Compound & Symmetry & Case & Method & Remark & Result \\
\hline
NbNi$_{6}$Ge & P$\bar{6}$m2, hexagonal & - & DFT (PBEsol) & - & min. optical phonon freq. at Γ (imag. as negative) 112.2 cm^-1; phonon resistivity ρ$_{ph}$ perpendicular to c at T = 300 K 33.41 micro-ohm cm; c-axis ρ$_{e}$-ph at 300 K 10.80 micro-ohm cm; electron-phonon coupling parameter 0.127; electronic MFP λ$_{e}$ (T = 300 K) 10.61 nm \\
MgHg$_{2}$ZnTe$_{4}$ & P$\bar{4}$m2, tetragonal & - & HISS & - & computed bandgap energy 1.50 eV \\
Sr2Na2AsPO8 & Amm2 & - & r2SCAN meta-GGA & - & ΔH$_{f}$ -2.53 eV per atom \\
NbRuIrMo & Pmmm, orthorhombic & - & MACE-MPA-0 (machine-learned potential) & - & min. optical phonon freq. at Γ (imag. as negative) 43.02 cm^-1 \\
LiCd$_{2}$InSe$_{4}$ & I$\bar{4}$2m, tetragonal & - & HSE06 hybrid DFT & - & crystal density 4.969 g/cm3; mean NN distance 2.594 Å; lattice parameter a 6.078 Å; c lattice constant 11.99 Å; average distance d$_{avg}$ from Se to the 4 nearest atoms 2.620 Å \\
MoHgN2 & #186 & - & PET-OMat-S (machine-learned potential) & without LO-TO splitting & highest phonon wavenumber at q = 0 (without LO–TO splitting) 655 cm^-1 \\
K2NaH2F & Cm & +1.2% biaxial strain in the (001) plane & r2SCAN meta-GGA & - & min. optical phonon freq. at Γ (imag. as negative) -62.47 cm^-1; average high-frequency dielectric constant 2.415; static refractive index n(0) averaged over directions 1.554 \\
TaWSe$_{2}$Te$_{2}$ & P3m1, trigonal & - & r²SCAN+rVV10 & - & V/N 23.9 A^3/atom \\